First-principles data

LDA (VWN) predicts that a (0001) slab of V4Mo [#166] (17.4 Å film) (remark: doubtful: it includes the strain energy of another functional's geometry) has a surface formation energy of 3.26 J m-2. r2SCAN gives a (1 1 0) slab of MoCoGa [#216] (5.9 Å film) a surface formation energy of 2.70 J m-2.